We ran LC-ωPBE-D3(BJ)/SMD//B3LYP-D4 on Si–N bond rupture upon H3PO4 attack on the silicon nitride model compound Si(NHSiH3)2(NH2)-NHSiH3 in aqueous media (microsolvated by 3 extra waters, 1 mol/L etchant, associative route) (remark: this method missed its lab check) and found that its relative free energy of the product complex (PC) at 25 °C, with the sum of the isolated reactants set to zero is -62.0 kJ/mol.

We ran ωB97M-V/C-PCM//B3LYP-D4 on the aqueous cleavage of the Si-Si bond of SiH3-SiH3 (a cluster model of silicon) by water (helped by NH3) (microsolvated by 3 extra waters, 1 mol/L etchant, associative route) (remark: this method missed its lab check) and found that its relative free energy of the product complex (PC) at 25 °C, with the sum of the isolated reactants set to zero is -44.8 kJ/mol.

When Si-O cleavage by aqueous HF/H3PO4 in a Si(OSiH3)3-OH cluster representing SiO2 (with 3 extra water molecules treated explicitly, 1 mol L⁻¹ preassembled etchant, via an associative pathway) is calculated with ωB97M-V/C-PCM//B3LYP-D4 (remark: this method missed its lab check), the relative free energy of the product complex (PC) at 25 °C, with the sum of the isolated reactants set to zero is 22.7 kJ/mol.